HfZrMoIr (F-43m) by PBEsol+DMFT → largest paramagnetic-state d-shell local moment at long times 0.208 μB, largest instantaneous d-shell magnetic moment 1.689 μB, quasiparticle mass renormalization 1.102
Ba2OBrI (C2/m) by r²SCAN+D4 → hole effective mass (harmonic mean over directions) 5.852 m_0
CuCd2InSe4 (Cm) by DFT-r2SCAN → length of lattice vector a 15.67 angstrom, cell parameter along the b axis 4.220 angstrom, c-axis lattice parameter 7.290 angstrom, ρ 5.596 g/cc, average nearest-neighbor distance 2.529 angstrom, conventional unit-cell parameter β 117.7 deg
Sn2GePb5 (Pm) by DFT-PBEsol → mean atomic volume 37.2 Å³/atom
Y3SbAsSe (C2) by DFT-r2SCAN → ρ 5.731 g/cc, average nearest-neighbor distance 2.921 angstrom, average distance from Sb to its 6 nearest neighbors 3.017 angstrom, average distance from As to its 6 nearest neighbors 2.915 angstrom
Cu2GaBS4 (I-42m) by DFT-PBEsol → Debye temperature Θ_D from the average sound velocity 432.5 K
monoclinic AgCNS, at 4 gigapascals by DFT-HSE06 → calculated E_g (direct) 3.385 eV
Ti5Rh4Al (P4/mmm) by r²SCAN+SOC → average DOS within approximately ±0.2 eV of the Fermi level 1.076 states/eV per atom
MnPd5 (Cmmm) by r²SCAN+SOC → total magnetic moment per atom 0.93 Bohr magnetons per atom
Pb4CdSTe4 (R-3m) by CAM-B3LYP → calculated E_g (direct) 3.308 eV
MnSeF (P3m1) by DFT-HSE06 → average DOS within approximately ±0.2 eV of the Fermi level 0.202 states/eV per atom, spin polarisation in the vicinity of the Fermi level 99.85 %, largest atomic spin magnetic moment 4.179 μB
BiAlF6 (R-3) by DFT (LDA) → calculated band gap E_g 5.33 eV